Computed values

We ran r2SCAN ΔSCF on r2SCAN+rVV10 geometries on an N atom (bonded to 2 C and Ta; N-C 1.44 Å, N-Ta 2.06 Å) of intact adsorbed Ta(NMe2)5 on clean TiN(100) (areal coverage of 0.86 per square nanometer) (remark: not checked against measurements) and found that its initial-state part of the N 1s shift (relative to N bonded to 2 C and Ta in gaseous Ta(NMe2)5, a mean over 5 such atoms, after adding the adsorbate-free surface's work function) is -0.10 eV. When an N atom (in C4H12N2Zr; bonded to 2 C and Zr; one of 2 alike) of the adsorbed product of the step O-H* + O-Zr(NMe2)3* → (O)2Zr(NMe2)2* + HNMe2 (earlier: Zr(NMe2)4 binds at O-H and loses NMe2 as HNMe2) on hydroxylated hexagonal La₂O₃(0001) (10.0 OH/nm²) (areal coverage of 0.83 per square nanometer) is calculated with r2SCAN ΔSCF on r2SCAN+rVV10 geometries (remark: not checked against measurements; one of several forms of this termination; the surface is metastable, as it has a lower form; the product may have lower forms), the ΔE_B(N 1s), initial-state part (vs. N bound to 2 C and Zr in gas-phase Zr(NMe2)4) is -1.27 eV.